DFT results

Experiment gives bulk Li3Bi (Fm-3m) a band gap of 0.7 eV (thermal gap). Within HSE, the (0001) surface of Li3Bi [P63/mmc] (4.2 Å film) is found to have a calculated bandgap of 1.34 eV.
Within HSE, an isolated sheet of HfSSe [P3m1, #156] (N = 4 layers) is found to have a calculated bandgap of 1.24 eV.